compound	symmetry	method	computed largest energy gap near the Fermi level [eV]	computed energy of the lowest unoccupied state relative to the highest occupied state [eV]
orthorhombic MgCa₂BaSe₄	Cmcm, orthorhombic	DFT-LDA	1.984	1.984